Computed values

Task: estimate the DFT-r2SCAN result for the dilute limit of Cu doping in orthorhombic Ni2Si (dinickel silicide) in Pnma, no. 62 (remark: it replaces Si; with a chemical potential of -1.27 eV for the replaced atom).
Answer: heat of solution from its element 0.13 eV

Task: estimate the DFT-r2SCAN result for a dilute Y solute in Ti2AlC MAX phase in P63/mmc (remark: it replaces Al; with a chemical potential of -0.83 eV for the replaced atom).
Answer: heat of solution from its element 0.91 eV

Q: What does DFT-r2SCAN give for the dilute limit of Si doping in hexagonal Y3Mg7Ru in P6_3/mmc, no. 194 (remark: it replaces Ru; with a chemical potential of -0.75 eV for the replaced atom)?
A: The heat of solution from its element is -0.93 eV.

Q: What does DFT-r2SCAN give for the dilute limit of Ag doping in cubic Nb (niobium) in Im-3m, no. 229 (remark: it replaces Nb)?
A: The heat of solution from its element is 0.54 eV, the heat of solution at saturation is 0.54 eV, the change of volume is -1.4 Å³ per solute atom and the strongest binding with a neighbouring vacancy is 0.30 eV.

Task: estimate the DFT-r2SCAN result for the dilute limit of Zr doping in orthorhombic CoPd in Cmcm, no. 63 (remark: it replaces Co; with a chemical potential of 0.0 eV for the replaced atom).
Answer: heat of solution from its element -1.43 eV

Task: estimate the DFT-r2SCAN result for the dilute limit of Sr doping in C54 titanium disilicide (remark: it replaces Ti; with a chemical potential of -1.59 eV for the replaced atom).
Answer: heat of solution from its element 4.21 eV

Q: What does DFT-r2SCAN give for dilute oxygen on the boron site (O_B) in orthorhombic TaNiB2 in Pnma, no. 62 (remark: with a chemical potential of -0.69 eV for the replaced atom)?
A: The heat of solution from its element is 0.88 eV.

Task: estimate the DFT-r2SCAN result for the dilute limit of Ba doping in cubic Ta (tantalum) in Im-3m, no. 229 (remark: it replaces Ta).
Answer: heat of solution from its element 4.64 eV, heat of solution at saturation 4.64 eV, change of volume 9.1 Å³ per solute atom and strongest binding with a neighbouring vacancy 1.62 eV

Task: estimate the DFT-r2SCAN result for a dilute B solute on Si's site in Ni4GeSi3 in P21/m (remark: with a chemical potential of -0.31 eV for the replaced atom).
Answer: heat of solution from its element 1.10 eV

Task: estimate the DFT-r2SCAN result for a dilute Zr solute in eta-AuSn4 in Ccce (remark: it replaces Sn; with a chemical potential of 0.0 eV for the replaced atom).
Answer: heat of solution from its element -0.66 eV

Task: estimate the r²SCAN+rVV10 result for a dilute Si solute in Bi8Se9 in R-3m (remark: it replaces Bi; with a chemical potential of 0.0 eV for the replaced atom).
Answer: heat of solution from its element 1.01 eV

Q: What does DFT-r2SCAN give for the dilute limit of Zn doping in stannite Cu2HgSnSe4 (remark: it replaces Hg; with a chemical potential of -0.16 eV for the replaced atom)?
A: The heat of solution from its element is -1.20 eV.

Task: estimate the DFT-r2SCAN result for a dilute Sr solute in Ti5Si3 in P63/mcm (remark: it replaces Ti; with a chemical potential of -0.71 eV for the replaced atom).
Answer: heat of solution from its element 2.83 eV

Task: estimate the DFT-r2SCAN result for dilute boron on the germanium site (B_Ge) in hexagonal Ti5Ge3 in P6_3/mcm, no. 193 (remark: with a chemical potential of -1.94 eV for the replaced atom).
Answer: heat of solution from its element -0.80 eV

Q: What does r²SCAN+rVV10 give for the dilute limit of Al doping in orthorhombic NiBi3 in Pnma, no. 62 (remark: it replaces Bi; with a chemical potential of 0.0 eV for the replaced atom)?
A: The heat of solution from its element is -0.14 eV.

Q: What does DFT-r2SCAN give for the dilute limit of As doping in cubic PdIn in Pm-3m, no. 221 (remark: it replaces In; with a chemical potential of -0.49 eV for the replaced atom)?
A: The heat of solution from its element is 0.51 eV.

Q: What does DFT-r2SCAN give for the dilute limit of Hf doping in monoclinic Ca2W2N5 in C2/m, no. 12 (remark: it replaces W; with a chemical potential of -0.99 eV for the replaced atom)?
A: The heat of solution from its element is -3.81 eV.

Task: estimate the DFT-r2SCAN result for a dilute Cu solute in AlTi7N8 in Fm-3m (remark: it replaces Al; with a chemical potential of -2.23 eV for the replaced atom).
Answer: heat of solution from its element 0.59 eV

Q: What does DFT-r2SCAN give for a dilute La solute in AuSn2 in Pbca (remark: it replaces Sn; with a chemical potential of 0.0 eV for the replaced atom)?
A: The heat of solution from its element is -1.52 eV.

Q: What does DFT-r2SCAN give for the dilute limit of Ca doping in D8m pentatungsten trisilicide (remark: it replaces W; with a chemical potential of 0.0 eV for the replaced atom)?
A: The heat of solution from its element is 1.39 eV.

Task: estimate the DFT-r2SCAN result for the dilute limit of Fe doping in cubic ScV2Al20 in Fd-3m, no. 227 (remark: it replaces Al; with a chemical potential of 0.0 eV for the replaced atom).
Answer: heat of solution from its element -0.41 eV

Q: What does DFT-r2SCAN give for the dilute limit of Ni doping in tetragonal HoMn4Al8 in I4/mmm, no. 139 (remark: it replaces Mn; with a chemical potential of -0.6 eV for the replaced atom)?
A: The heat of solution from its element is -1.23 eV.

Q: What does DFT-r2SCAN give for the dilute limit of Ca doping in monoclinic Ti5MoN6 in C2/m, no. 12 (remark: it replaces Ti; with a chemical potential of -2.8 eV for the replaced atom)?
A: The heat of solution from its element is -1.11 eV.

Task: estimate the DFT-r2SCAN result for a dilute Zn solute in D022 TiAl3 in I4/mmm (remark: it replaces Al; with a chemical potential of -0.31 eV for the replaced atom).
Answer: heat of solution from its element 0.22 eV

Q: What does DFT-r2SCAN give for the dilute limit of Si doping in orthorhombic Mn3Pd5 in Cmmm, no. 65 (remark: it replaces Mn; with a chemical potential of -0.88 eV for the replaced atom)?
A: The heat of solution from its element is -1.53 eV.

Task: estimate the DFT-r2SCAN result for the dilute limit of Al doping in orthorhombic RuB2 (ruthenium diboride) in Pmmn, no. 59 (remark: it replaces Ru; with a chemical potential of -0.94 eV for the replaced atom).
Answer: heat of solution from its element 0.62 eV

Q: What does r²SCAN+rVV10 give for dilute boron on the sulfur site (B_S) in trigonal Bi3Te2S in P-3m1, no. 164 (remark: with a chemical potential of -0.75 eV for the replaced atom)?
A: The heat of solution from its element is 3.34 eV.

Q: What does DFT-r2SCAN give for the dilute limit of Ti doping in cubic Rh (rhodium) in Fm-3m, no. 225 (remark: it replaces Rh)?
A: The heat of solution from its element is -2.62 eV, the heat of solution at saturation is 0.21 eV, the change of volume is 1.0 Å³ per solute atom and the strongest binding with a neighbouring vacancy is -0.15 eV.

Q: What does DFT-r2SCAN give for a dilute As solute in orthorhombic MnCoSi in Pnma (remark: it replaces Si; with a chemical potential of -0.52 eV for the replaced atom)?
A: The heat of solution from its element is 0.13 eV.

Task: estimate the DFT-r2SCAN result for the dilute limit of Pt doping in α-zirconium (remark: it replaces Zr).
Answer: heat of solution from its element -1.28 eV, heat of solution at saturation 1.24 eV, change of volume -14.0 Å³ per solute atom and strongest binding with a neighbouring vacancy 0.26 eV

Q: What does DFT-r2SCAN give for the dilute limit of Ga doping in tetragonal CePd2Si2 in I4/mmm, no. 139 (remark: it replaces Si; with a chemical potential of -1.08 eV for the replaced atom)?
A: The heat of solution from its element is -0.66 eV.

Q: What does DFT-r2SCAN give for the dilute limit of Bi doping in tetragonal Cr3PdN in P-4m2, no. 115 (remark: it replaces Pd; with a chemical potential of -0.3 eV for the replaced atom)?
A: The heat of solution from its element is 0.78 eV.